Simulation summary

When CrTiZrN₃ (P3m1) is calculated with r²SCAN, the total magnetic moment per atom is 0.38 Bohr magnetons per atom. When a two-dimensional crystal of molybdenum diselenide (under an in-plane biaxial strain of +2%) is calculated with LDA, the electron affinity χ is 4.25 eV. When PbSnTe₂ (P4/mmm) is calculated with PBE, the theoretical density is 7.100 g/cm3, the average nearest-neighbor distance ⟨d_NN⟩ is 3.239 Å, the length of lattice vector a is 4.581 Å, the c-axis lattice parameter is 6.477 Å and the average Te-site bond length (6 nearest neighbors) is 3.239 Å. When A15 Ta₃Au ((001)-plane biaxial strain: -0.75%) is calculated with PBEsol, the electronic density of states near the Fermi level (within about 0.2 eV) is 1.373 states/eV per atom, the strain energy is 2.959 meV atom⁻¹ and the mean in-plane stress σ_∥ (positive = tensile) is -3.708 GPa.